Simulation summary

crystal; space group; case; theory; strain energy E_s [meV/atom]; uniaxial stress (+ tensile, − compressive) [GPa]
monoclinic C18H8N4O2; C2/m; +2% uniaxial strain along [100], other dimensions held; rVV10; 0.378; 0.603